Calculated properties

Task: estimate the hybrid DFT (HSE06) result for a pair made of substitutional B and substitutional Pt in diamond cubic silicon (charge 0, spin 1/2, about C3v symmetry, nucleus: Si with 4 Si at 2.35 to 2.37 Å, 6.14 Å from the atom with the most spin, mean of 3 alike) (remark: the isotropic part lacks core polarization).
Answer: principal ²⁹Si hyperfine value (smallest in size) -17.1 MHz, principal ²⁹Si hyperfine value (middle in size) -17.6 MHz and principal ²⁹Si hyperfine value (largest in size) -31.2 MHz

Task: estimate the hybrid DFT (HSE06) result for a substitutional Al impurity at the Ge site in alpha-quartz germania in P3_121, No. 152 (remark: not checked against measurements).
Answer: highest stable charge 3 e and lowest stable charge -1 e